According to r2SCAN, against HSE06's band edges, sulfur-site phosphorus in Cu₂ZnIn₂S₅ (Cm, No. 8) has an energy separation between the deepest defect level and the nearest band edge of 0.54 eV, an E_A − E_V of 0.62 eV, a classical energy barrier to non-radiative capture at the defect of 0.64 eV and an acceptor-related emission peak energy of 0.52 eV.
According to r²SCAN, YHf₃N₄ (P6₃/mmc, No. 194) (species: N2) has a N₂ release energy of 6.93 eV per molecule and a first-step weight loss due to N₂ release of 1.4 %.
According to HSE06+D3, Cu₃SbS₄ (Pmn2₁, No. 31) has a magnetic moment per atom of 0.00 Bohr magnetons per atom.
According to r²SCAN, Pt8Cu (I4/mmm) has an E_f of -0.06 eV per atom.
According to r²SCAN, Ba₂₄Cr₇O₄₄(SO₄) (Cm, No. 8) has an atomic volume of 20.1 Å³ per atom.
According to r²SCAN, MnCoP (112) (Pnma, No. 62) has a work function φ of 4.42 eV.
At the r2SCAN+rVV10 level, Hg₇Cd₄PdTe₈S₄ (P1, No. 1) shows an atomic volume of 30.6 Å³ per atom.
At the the study of a defect (r2SCAN, along one configuration coordinate) level, gallium-site manganese in indium gallium zinc oxide (R3m, No. 160) shows a full width at half maximum of the defect emission at 300 K of 0.67 eV and a defect electron-phonon coupling strength (Huang-Rhys S) of 13.1.
At the r2SCAN+rVV10 level, Ba₂SnTe₃ (C2/c, No. 15) shows a modulus of rigidity (G) of 15 GPa and an E of 40 GPa.
According to r²SCAN, the (111) surface of Cr3Si (Pm-3n) has a specific surface energy of 2.45 J/m².
According to r2SCAN+rVV10, PrAgAsP (Pnma, No. 62) (remark: 4f moments left out) has a magnetic moment per atom of 0.00 Bohr magnetons per atom.
According to r2SCAN+D4, Y₃C₂ (P-3m1, No. 164) has an E_f of -0.43 eV per atom.